Crystal & Space group & System & Method & Remark & Result \\
\hline
Br1 Cl2 Cs1 & P6$_{3}$/mmc & - & DFT-r2SCAN & - & mean electron mass 1.88 m_e \\
C1 Sb1 Ti2 & R-3m & boron substituting for carbon, sublattice concentration 1/7 & DFT-PBEsol & - & density of states within about 0.4 eV of the Fermi level 0.796 states/eV per atom \\
D03 Fe$_{3}$Ga & Fm-3m & aluminum substituting for iron (next to 8 Fe), sublattice concentration 1/24 & DFT-PBEsol & - & lattice constant a 5.672 Å; mean distance from the doped site to its 8 nearest neighbours 2.462 Å; change in volume per atom 0.235 % \\
Ga1 Ru2 Sc3 & P4/mmm & - & DFT-PBEsol & - & density of states within about 0.4 eV of the Fermi level 0.493 states/eV per atom; shear modulus (Hill average) 60.35 GPa; Young's modulus (Hill average) 156.3 GPa; elastic constant C11 224.3 GPa; elastic constant C12 78.66 GPa; elastic constant C13 90.77 GPa \\
Sc5PdNi4 & P4/mmm & - & DFT-PBEsol & - & lowest optical phonon at the zone centre (negative if imaginary) 56.89 cm⁻¹ \\
Ge2 Si1 Ti3 Zr3 & P-62m & - & DFT-r2SCAN & - & lattice constant a 7.044 Å; lattice constant c 3.759 Å; density 6.071 g/cm³; mean distance to the nearest neighbour 2.681 Å; shortest distance between two atoms 2.536 Å \\
Al2 Mo1 Rh3 & P4/mmm & - & DFT-r2SCAN & - & density of states within about 0.4 eV of the Fermi level 0.397 states/eV per atom; shear modulus (Hill average) 137.8 GPa; Young's modulus (Hill average) 346.7 GPa; elastic constant C11 442.9 GPa; elastic constant C12 113.9 GPa; elastic constant C13 168.7 GPa \\
Al3 Hf2 Ru1 & R-3m & neutral aluminum antisite on the ruthenium site, periodic cell with 24 atoms & rev-vdW-DF2 & - & density of states within about 0.4 eV of the Fermi level 0.715 states/eV per atom \\
ordered Hf$_{0.25}$Zr$_{0.25}$Ti$_{0.5}$N & P4/mmm & neutral vacant hafnium site, periodic cell with 32 atoms & DFT-HSE06 & - & density of states within about 0.4 eV of the Fermi level 0.268 states/eV per atom \\
Hf2 Nb1 S8 Zr1 & Pm & 2D sheet, 1L & r2SCAN+rVV10+SOC & - & density of states within about 0.2 eV of the Fermi level 0.333 states/eV per atom \\
monoclinic Nb$_{6}$C$_{5}$ & C2/m & bismuth substituting for niobium (site 2 of 2), sublattice concentration 1/18 & DFT-PBEsol & - & density of states within about 0.4 eV of the Fermi level 0.329 states/eV per atom \\
CsPbI3 & Cmcm & (100) surface, 9.4 Å film & DFT-PBEsol & - & surface energy 0.16 J/m2 \\
S4 Te1 Zr1 & P2/m & 2D sheet, 4-layer-thick film & rVV10 & - & ionization energy 6.20 eV \\
Al2 Cu2 Zn1 & Pmmn & - & DFT-r2SCAN & - & lattice constant a 4.083 Å; lattice constant b 4.086 Å; lattice constant c 8.619 Å; density 5.691 g/cm³; mean distance to the nearest neighbour 2.472 Å; shortest distance between two atoms 2.460 Å \\
Al1 Mg6 Zn1 & P-6m2 & tin substituting for aluminum, sublattice concentration 1/6 & optPBE-vdW & doubtful: it includes the strain energy of another functional's geometry & substitution energy -0.25 eV \\
TaVP2O10 & P4mm & - & DFT-PBEsol & - & hole mass (harmonic mean over directions) 1.765 m_e; shear modulus (Hill average) 57.01 GPa; Young's modulus (Hill average) 144.3 GPa; highest zone-centre vibration of the computed cell 1178 cm⁻¹; Poisson's ratio (Hill average) 0.266; longitudinal speed of sound in a polycrystal 6.205 km/s \\